Calculations on ordered MgIn2Sb0.75As0.25 in Cm with PBEsol (remark: doubtful) yield a near-Fermi-level density of states (DOS, window half-width ≈ 0.4 eV) of 0.337 states/eV per atom.

Calculations on TaW2MoS8 in P1 with r²SCAN+rVV10 (remark: doubtful) yield a near-Fermi-level density of states (DOS, window half-width ≈ 0.4 eV) of 0.230 states/eV per atom.

With AM05, we obtain for ordered In0.5Ga0.5Se in P4/mmm a near-Fermi-level density of states (DOS, window half-width ≈ 0.4 eV) of 0.381 states/eV per atom.

With GFN1-xTB (tight binding), we obtain for W2MoNbS8 in P-6m2 a near-Fermi-level density of states (DOS, window half-width ≈ 0.4 eV) of 0.241 states/eV per atom.

Calculations on a neutral Al vacancy in InAlNSb in P3m1 (36-atom cell) with PBE yield a near-Fermi-level density of states (DOS, window half-width ≈ 0.4 eV) of 0.216 states/eV per atom.

Calculations on 211 MAX phase V2AlC with PBEsol yield a near-Fermi-level density of states (DOS, window half-width ≈ 0.4 eV) of 0.537 states/eV per atom.

With rev-vdW-DF2, we obtain for TiTaAlC in P63mc a near-Fermi-level density of states (DOS, window half-width ≈ 0.4 eV) of 0.348 states/eV per atom.

Calculations on HfTa4Nb2C7 in R3m with LDA yield a near-Fermi-level density of states (DOS, window half-width ≈ 0.4 eV) of 0.307 states/eV per atom.

With revTPSS, we obtain for a neutral Nb vacancy (site 1 of 2) in HfNb3N4 in Imm2 (32-atom cell) a near-Fermi-level density of states (DOS, window half-width ≈ 0.4 eV) of 0.274 states/eV per atom.

Calculations on Mn_Re in Re2Al in I4/mmm (sublattice concentration 1/18) with PBEsol yield a near-Fermi-level density of states (DOS, window half-width ≈ 0.4 eV) of 0.451 states/eV per atom.

With PBEsol, we obtain for ordered Ge0.25Si0.75 in R-3m a near-Fermi-level density of states (DOS, window half-width ≈ 0.4 eV) of 0.471 states/eV per atom.

Calculations on a neutral Mo vacancy in NbMo in Cmmm (32-atom cell) with rev-vdW-DF2 yield a near-Fermi-level density of states (DOS, window half-width ≈ 0.4 eV) of 0.797 states/eV per atom.

With PBE, we obtain for Pt5InAs in P4/mmm a near-Fermi-level density of states (DOS, window half-width ≈ 0.4 eV) of 0.255 states/eV per atom.

With PW91, we obtain for Sn_Zn (site 6 of 7) in Ag3Zn7 in P3m1 (14.3% Sn doping) (remark: doubtful) a near-Fermi-level density of states (DOS, window half-width ≈ 0.4 eV) of 0.277 states/eV per atom.

With PBEsol, we obtain for WN in P63mc a near-Fermi-level density of states (DOS, window half-width ≈ 0.4 eV) of 0.679 states/eV per atom.

With LDA, we obtain for TiIrO4 in Cmmm a near-Fermi-level density of states (DOS, window half-width ≈ 0.4 eV) of 0.346 states/eV per atom.

Calculations on O_N (site 2 of 3) in Ti3NbCN3 in R3m (8.33% O doping) with PBEsol yield a near-Fermi-level density of states (DOS, window half-width ≈ 0.4 eV) of 0.401 states/eV per atom.

Calculations on neutral Co_i in RuCoNi2Si8 in P4/mmm (24-atom simulation cell) with r2SCAN yield a near-Fermi-level density of states (DOS, window half-width ≈ 0.4 eV) of 0.275 states/eV per atom.

Calculations on Zr_Ca in Ca2Pd3Ge in R-3m (12.5% Zr doping) with r2SCAN yield a near-Fermi-level density of states (DOS, window half-width ≈ 0.4 eV) of 0.448 states/eV per atom.

With PBE+D3(BJ), we obtain for Sb_Te in PtSeTe in P3m1 (sublattice concentration 1/9) a near-Fermi-level density of states (DOS, window half-width ≈ 0.4 eV) of 0.307 states/eV per atom.

Calculations on Al_Si in MoSiC2 in R3m (sublattice concentration 1/7) with r2SCAN yield a near-Fermi-level density of states (DOS, window half-width ≈ 0.4 eV) of 0.385 states/eV per atom.

With PBEsol, we obtain for neutral N_i in Fe2Ni in Immm (27-atom simulation cell) a near-Fermi-level density of states (DOS, window half-width ≈ 0.4 eV) of 1.067 states/eV per atom, a spin polarization ratio near the Fermi energy of -31.82 %, a net spin magnetization integrated over the cell of 48.72 μ_B and a largest atomic spin magnetic moment of 2.557 μ_B.

Calculations on Pd substituting for Co (next to 4 Si and 4 V) in Co3V2Si4 in P-3m1 (8.33% Pd) with PBEsol yield a near-Fermi-level density of states (DOS, window half-width ≈ 0.4 eV) of 0.529 states/eV per atom.

With r2SCAN, we obtain for GeSi4C4Sn in P3m1 a near-Fermi-level density of states (DOS, window half-width ≈ 0.4 eV) of 0.126 states/eV per atom.